First-principles data

crystal; space group; system; functional; mean distance to the nearest neighbour [Å]; mean distance from the Pb site to its 4 nearest neighbours [Å]
Pb2Si3C4Ge; I-4m2; on the lattice of Sn2Si3C4Ge; r²SCAN; 2.025; 2.228